DFT results

silicon (Fd$\bar{3}$m, No. 227), ordered alloy with B substituting for 1 of 16 Si atoms, neutral Si15B cell of symmetry F-43m, in shear on (111) along [11-2], other stresses relaxed
functional: HSE06 on r²SCAN geometries
remark: not checked against measurements; earlier instabilities weren't tested
estimated ideal shear strength (ISS) at the peak strain from r2SCAN: 9.07 GPa

gaseous AlF3(NCMe), name: (acetonitrile)trifluoroaluminium
functional: ωB97X-D3(BJ)
ZPE: 1.515 eV

amorphous 2:3:1 indium-gallium-zinc oxide, O atom (neighbours Ga at 1.83 Å (which has 4 O), Zn at 1.95 Å (4 O), Zn at 1.98 Å (4 O); 2.85 Å from the defect) at an O vacancy holding one H (charge -1; as H on metal; the missing O was bonded to 1 In, 2 Ga and 1 Zn; nearest metals Zn at 1.5 Å, Ga at 1.8 Å, Ga at 2.1 Å, Zn at 2.6 Å and In at 3.6 Å)
functional: LAK on r²SCAN geometries
remark: such values missed their lab check; a learned potential made the glass; metals trap two of the electrons, and in HSE06 such forms are almost never as stable as charge +1
¹⁷O quadrupolar coupling constant C_Q: 4.86 MHz
quadrupolar asymmetry parameter η$_{Q}$: 0.24

a-InGaZnO$_{4}$, Zn atom (neighbours O at 1.94, 1.98 and 2.08 Å; nearest metal In at 2.83 Å; 5.28 Å from the defect) with the most spin in its sphere at an O vacancy holding one H (charge 0; as H on metal; the missing O was bonded to 1 In and 3 Zn; nearest metals Zn at 1.7 Å, Zn at 1.9 Å, Zn at 2.6 Å, In at 2.7 Å and Ga at 3.2 Å)
functional: DFT-r2SCAN
remark: not checked against measurements; a learned potential made the glass; the isotropic part lacks core polarization; this form is never the stable one in HSE06
isotropic part of the ⁶⁷Zn hyperfine interaction: 391 MHz
zinc-67 principal hyperfine parameter A of smallest magnitude: 379 MHz
intermediate-magnitude principal value of the ⁶⁷Zn hyperfine tensor: 382 MHz
largest-magnitude principal value of the ⁶⁷Zn hyperfine tensor: 413 MHz

tetragonal molybdenum disilicide (I4/mmm, No. 139), Si-site Ta
functional: r²SCAN + defect scattering theory
remark: not checked against measurements; only the initial slope, as a whole at.% may add far less; may not be converged with the cell's size
average residual resistivity per at.% over crystal directions, dilute limit: 30.4 μΩ cm per at.%
dρ_0,a/dc (c → 0): 33.9 μΩ cm per at.%
Δρ$_{0}$,c per at.% in the dilute limit: 23.6 μΩ cm per at.%

SiBrCl adsorbed on Si-terminated Mo3Si(110)
functional: RPBE//rev-vdW-DF2
remark: the same calculation in rev-vdW-DF2 missed its lab check
formation energy (gas-phase reference states: HCl, SiH$_{4}$, HBr, H$_{2}$): -1.83 eV

densified non-crystalline SiO$_{2}$, one H2 molecule
functional: r²SCAN on r²SCAN+rVV10 geometries
remark: not checked against measurements; the glass is a bond-switching model
E(host + gas) − E(host) − E(free gas) at the most stable site (median of 5 cells): 0.01 eV

fcc Cu Σ3(112)[1$\bar{1}$0] symmetrical tilt grain boundary with F solute, one solute atom per 0.63 nm²
functional: RPBE
remark: the same calculation in r2SCAN missed its lab check
segregation energy at the most stable site, relative to a substitutional site in bulk Cu (negative = favorable segregation): -0.39 eV